{"formula": "Ag₂PdSn", "sg": "F4̄3m", "xc": "r²SCAN", "tin 5p occupation number per atom": 3.0, "centroid of the occupied Sn 5p PDOS (EF = 0) [eV]": -3.55}
{"formula": "Sr₂Ir₃Sb₄", "sg": "Fmmm", "xc": "r²SCAN", "iridium 5d occupation number per atom": 8.2, "centroid of the occupied Ir 5d PDOS (EF = 0) [eV]": -3.13, "antimony 5s occupation number per atom": 1.7, "centroid of the occupied Sb 5s PDOS (EF = 0) [eV]": -9.86, "antimony 5p occupation number per atom": 3.6, "centroid of the occupied Sb 5p PDOS (EF = 0) [eV]": -3.73}
{"formula": "C₄H₂₀I₈N₂O₄Sb₂", "sg": "P2₁/c", "xc": "r2SCAN+rVV10", "nitrogen 2p occupation number per atom": 3.4, "normalized first moment of the occupied N 2p projected density of states about the VBM [eV]": -8.38, "hydrogen 1s occupation number per atom": 0.5, "normalized first moment of the occupied H 1s projected density of states about the VBM [eV]": -7.37, "antimony 5s occupation number per atom": 2.0, "normalized first moment of the occupied Sb 5s projected density of states about the VBM [eV]": -8.43}
{"formula": "Ti₃VFe₂", "sg": "P4/mmm", "xc": "r²SCAN", "titanium 3d occupation number per atom": 2.9, "centroid of the occupied Ti 3d PDOS (EF = 0) [eV]": -2.10, "vanadium 3d occupation number per atom": 3.9, "centroid of the occupied V 3d PDOS (EF = 0) [eV]": -1.65, "iron 3d occupation number per atom": 7.0, "centroid of the occupied Fe 3d PDOS (EF = 0) [eV]": -1.98}
{"formula": "LaPd₃Ga", "sg": "Imma", "xc": "r²SCAN", "gallium 4s occupation number per atom": 1.2, "centroid of the occupied Ga 4s PDOS (EF = 0) [eV]": -7.10, "gallium 4p occupation number per atom": 2.2, "centroid of the occupied Ga 4p PDOS (EF = 0) [eV]": -2.92}
{"formula": "Hf4Ni15Al", "sg": "P4/mmm", "xc": "r²SCAN", "hafnium 5d occupation number per atom": 3.3, "centroid of the occupied Hf 5d PDOS (EF = 0) [eV]": -3.37, "nickel 3d occupation number per atom": 8.9, "centroid of the occupied Ni 3d PDOS (EF = 0) [eV]": -2.11, "aluminum 3p occupation number per atom": 2.4, "centroid of the occupied Al 3p PDOS (EF = 0) [eV]": -4.20}
{"formula": "Bi14WO24", "sg": "I4/m", "xc": "r²SCAN", "oxygen 2p occupation number per atom": 5.0, "centroid of the occupied O 2p PDOS (EF = 0) [eV]": -2.39}
{"formula": "MgZrAu", "sg": "P6₃/mmc", "xc": "r²SCAN", "zirconium 4d occupation number per atom": 3.5, "centroid of the occupied Zr 4d PDOS (EF = 0) [eV]": -2.09, "gold 5d occupation number per atom": 9.5, "centroid of the occupied Au 5d PDOS (EF = 0) [eV]": -5.37}
{"formula": "BaSr2Al2As4", "sg": "C2/m", "xc": "r2SCAN+rVV10", "barium 5p occupation number per atom": 6.0, "normalized first moment of the occupied Ba 5p projected density of states about the VBM [eV]": -13.34, "aluminum 3p occupation number per atom": 1.9, "arsenic 4s occupation number per atom": 1.6, "normalized first moment of the occupied As 4s projected density of states about the VBM [eV]": -10.38, "arsenic 4p occupation number per atom": 4.4}
{"formula": "C₁₆H₁₂BrNO₃", "sg": "P1̄", "xc": "r2SCAN+rVV10", "nitrogen 2p occupation number per atom": 3.6, "normalized first moment of the occupied N 2p projected density of states about the VBM [eV]": -6.13, "bromine 4p occupation number per atom": 5.0, "normalized first moment of the occupied Br 4p projected density of states about the VBM [eV]": -2.56}
{"formula": "Zr₂AtBr₅", "sg": "Amm2", "xc": "r2SCAN+rVV10", "zirconium 4d occupation number per atom": 2.8, "astatine 6p occupation number per atom": 5.2, "normalized first moment of the occupied At 6p projected density of states about the VBM [eV]": -3.40, "bromine 4p occupation number per atom": 5.3, "normalized first moment of the occupied Br 4p projected density of states about the VBM [eV]": -4.78}
{"formula": "La2NiSi", "sg": "Amm2", "xc": "r²SCAN", "lanthanum 5d occupation number per atom": 2.3, "centroid of the occupied La 5d PDOS (EF = 0) [eV]": -1.68, "lanthanum 4f occupation number per atom": 0.2, "centroid of the occupied La 4f PDOS (EF = 0) [eV]": -1.26, "nickel 3d occupation number per atom": 8.9, "centroid of the occupied Ni 3d PDOS (EF = 0) [eV]": -1.81}
{"formula": "Nb4MoGe3", "sg": "I4/mcm", "xc": "r²SCAN", "niobium 4d occupation number per atom": 4.3, "centroid of the occupied Nb 4d PDOS (EF = 0) [eV]": -2.46, "molybdenum 4d occupation number per atom": 5.2, "centroid of the occupied Mo 4d PDOS (EF = 0) [eV]": -2.80, "germanium 4s occupation number per atom": 1.2, "centroid of the occupied Ge 4s PDOS (EF = 0) [eV]": -9.71}
{"formula": "Mn₃Fe", "sg": "Cmcm", "xc": "r²SCAN", "manganese 3d occupation number per atom": 5.7, "centroid of the occupied Mn 3d PDOS (EF = 0) [eV]": -2.87, "iron 3d occupation number per atom": 6.9, "centroid of the occupied Fe 3d PDOS (EF = 0) [eV]": -1.94}
{"formula": "C8H8Br2O", "sg": "P21", "xc": "r2SCAN+rVV10", "bromine 4p occupation number per atom": 5.0, "normalized first moment of the occupied Br 4p projected density of states about the VBM [eV]": -2.72}
{"formula": "Hf3ZrIr12", "sg": "P4/mmm", "xc": "r²SCAN", "hafnium 5d occupation number per atom": 3.1, "centroid of the occupied Hf 5d PDOS (EF = 0) [eV]": -3.30, "zirconium 4d occupation number per atom": 3.1, "centroid of the occupied Zr 4d PDOS (EF = 0) [eV]": -3.19, "iridium 5d occupation number per atom": 7.9, "centroid of the occupied Ir 5d PDOS (EF = 0) [eV]": -3.03}
{"formula": "La4ScSb5", "sg": "I4/mmm", "xc": "r2SCAN+rVV10", "lanthanum 5d occupation number per atom": 2.0, "lanthanum 4f occupation number per atom": 0.2, "centroid of the occupied La 4f PDOS (EF = 0) [eV]": -1.25, "scandium 3d occupation number per atom": 1.6, "centroid of the occupied Sc 3d PDOS (EF = 0) [eV]": -1.55, "antimony 5s occupation number per atom": 1.5}
{"formula": "HfTi4Os", "sg": "C2/m", "xc": "r²SCAN", "hafnium 5d occupation number per atom": 3.2, "centroid of the occupied Hf 5d PDOS (EF = 0) [eV]": -1.95, "titanium 3d occupation number per atom": 2.9, "centroid of the occupied Ti 3d PDOS (EF = 0) [eV]": -1.53, "osmium 5d occupation number per atom": 7.1, "centroid of the occupied Os 5d PDOS (EF = 0) [eV]": -2.90}
{"formula": "LiAgUCl6", "sg": "P-31c", "xc": "r2SCAN+U", "silver 4d occupation number per atom": 9.9, "normalized first moment of the occupied Ag 4d projected density of states about the VBM [eV]": -1.81, "uranium 6d occupation number per atom": 2.1, "uranium 5f occupation number per atom": 2.8, "normalized first moment of the occupied U 5f projected density of states about the VBM [eV]": -0.90, "chlorine 3p occupation number per atom": 5.4}
{"formula": "La2SnSe", "sg": "I41/amd", "xc": "r2SCAN+rVV10", "tin 5p occupation number per atom": 2.9, "centroid of the occupied Sn 5p PDOS (EF = 0) [eV]": -1.08, "selenium 4p occupation number per atom": 4.6, "centroid of the occupied Se 4p PDOS (EF = 0) [eV]": -3.59}
{"formula": "La₃AlGe", "sg": "Fmmm", "xc": "r²SCAN", "lanthanum 5d occupation number per atom": 2.2, "centroid of the occupied La 5d PDOS (EF = 0) [eV]": -1.77, "lanthanum 4f occupation number per atom": 0.2, "centroid of the occupied La 4f PDOS (EF = 0) [eV]": -1.17, "aluminum 3p occupation number per atom": 2.1, "centroid of the occupied Al 3p PDOS (EF = 0) [eV]": -1.58}
{"formula": "C5H3ClN2O2", "sg": "P21/c", "xc": "r2SCAN+rVV10", "nitrogen 2p occupation number per atom": 2.6, "normalized first moment of the occupied N 2p projected density of states about the VBM [eV]": -4.69, "chlorine 3p occupation number per atom": 5.0, "normalized first moment of the occupied Cl 3p projected density of states about the VBM [eV]": -2.55}
{"formula": "Y₂NiAu", "sg": "Amm2", "xc": "r²SCAN", "yttrium 4d occupation number per atom": 2.1, "centroid of the occupied Y 4d PDOS (EF = 0) [eV]": -2.11, "nickel 3d occupation number per atom": 8.9, "centroid of the occupied Ni 3d PDOS (EF = 0) [eV]": -1.61, "gold 5d occupation number per atom": 9.5, "centroid of the occupied Au 5d PDOS (EF = 0) [eV]": -5.50}
{"formula": "Tl₅ICl₈", "sg": "I4̄", "xc": "r2SCAN+rVV10", "thallium 6s occupation number per atom": 1.9, "normalized first moment of the occupied Tl 6s projected density of states about the VBM [eV]": -3.22, "thallium 6p occupation number per atom": 0.8, "iodine 5p occupation number per atom": 3.9, "chlorine 3p occupation number per atom": 5.4, "normalized first moment of the occupied Cl 3p projected density of states about the VBM [eV]": -2.25}
{"formula": "Rb₂U₃Po₆", "sg": "C2/m", "xc": "r2SCAN+rVV10", "polonium 6p occupation number per atom": 4.5, "centroid of the occupied Po 6p PDOS (EF = 0) [eV]": -2.27}
{"formula": "Ti₆Ge₂Si", "sg": "P6̄2m", "xc": "r²SCAN", "silicon 3p occupation number per atom": 3.2, "centroid of the occupied Si 3p PDOS (EF = 0) [eV]": -3.00}
{"formula": "CsVMo₂O₈", "sg": "P3̄m1", "xc": "r2SCAN+U", "cesium 5p occupation number per atom": 6.0, "normalized first moment of the occupied Cs 5p projected density of states about the VBM [eV]": -7.48, "vanadium 3d occupation number per atom": 3.0, "normalized first moment of the occupied V 3d projected density of states about the VBM [eV]": -2.45, "molybdenum 4d occupation number per atom": 3.4, "normalized first moment of the occupied Mo 4d projected density of states about the VBM [eV]": -5.43}
{"formula": "WMo14Al", "sg": "P4/mmm", "xc": "r²SCAN", "tungsten 5d occupation number per atom": 4.8, "centroid of the occupied W 5d PDOS (EF = 0) [eV]": -2.94, "molybdenum 4d occupation number per atom": 5.2, "centroid of the occupied Mo 4d PDOS (EF = 0) [eV]": -2.77, "aluminum 3p occupation number per atom": 2.3, "centroid of the occupied Al 3p PDOS (EF = 0) [eV]": -3.18}
{"formula": "Cu₂MnCr₃S₈", "sg": "Pmna", "xc": "r²SCAN", "copper 3d occupation number per atom": 9.6, "centroid of the occupied Cu 3d PDOS (EF = 0) [eV]": -2.31, "manganese 3d occupation number per atom": 5.3, "centroid of the occupied Mn 3d PDOS (EF = 0) [eV]": -3.64, "chromium 3d occupation number per atom": 4.7, "centroid of the occupied Cr 3d PDOS (EF = 0) [eV]": -2.34}
{"formula": "NbNi₂Zn", "sg": "Fm3̄m", "xc": "r²SCAN", "niobium 4d occupation number per atom": 4.6, "centroid of the occupied Nb 4d PDOS (EF = 0) [eV]": -2.96, "nickel 3d occupation number per atom": 8.8, "centroid of the occupied Ni 3d PDOS (EF = 0) [eV]": -2.24, "zinc 3d occupation number per atom": 9.9, "centroid of the occupied Zn 3d PDOS (EF = 0) [eV]": -7.31}
{"formula": "Tl2BiAuCl6", "sg": "P1", "xc": "r2SCAN+rVV10", "gold 5d occupation number per atom": 9.6, "normalized first moment of the occupied Au 5d projected density of states about the VBM [eV]": -2.41, "chlorine 3p occupation number per atom": 5.4, "normalized first moment of the occupied Cl 3p projected density of states about the VBM [eV]": -2.44}
{"formula": "CrB-type YGe", "sg": "Cmcm", "xc": "r²SCAN", "yttrium 4d occupation number per atom": 2.1, "centroid of the occupied Y 4d PDOS (EF = 0) [eV]": -2.15, "germanium 4s occupation number per atom": 1.3, "centroid of the occupied Ge 4s PDOS (EF = 0) [eV]": -8.80, "germanium 4p occupation number per atom": 2.9, "centroid of the occupied Ge 4p PDOS (EF = 0) [eV]": -2.80}